Calculated properties

α-quartz GeO2 (P3_121), Si incorporated on the Ge sublattice next to Al incorporated on the Ge sublattice (Si_Ge–Al_Ge), charge 0, spin 1/2, about C1 symmetry, nucleus: Ge with 4 O at 1.73 to 1.75 Å, 3.72 Å from the atom with the most spin | r²SCAN on HSE06 geometries (remark: HSE06, which gave the structure, may spread the hole too far) | quadrupole coupling eQVzz/h of ⁷³Ge -12.6 MHz | net spin on the atom (in its Voronoi cell) 0.000 electrons